Calculated properties

With HSEsol, we obtain for CrAs2 (space group C2/m) (uniaxially strained by +4.5% along [001]) a strain-induced change in total energy of 24.88 meV atom⁻¹ and a uniaxial stress (tension positive) of 12.23 GPa. With PBEsol, we obtain for ZnHgMg2SeTe3 (space group Cm) an electron effective mass m* of 0.06 m_e.